Calculated properties

compound & theory & remark & result \\
\hline
the reaction SiF2* → SiF* + F* on Ir(100) & rev-vdW-DF2 & this method missed its lab check & reaction barrier measured from the adsorbed reactant 0.91 eV; transition-state energy relative to the gas-phase reactant -2.46 eV \\
elementary step Al(N(CH$_{3}$)$_{2}$)(CH$_{3}$O)* → Al(CH$_{3}$O)* + N(CH$_{3}$)$_{2}$* on Al-terminated D0_23 ZrAl$_{3}$(110) & optB88-vdW//rev-vdW-DF2 & the same calculation in rev-vdW-DF2 missed its lab check & reaction barrier measured from the adsorbed reactant 0.86 eV \\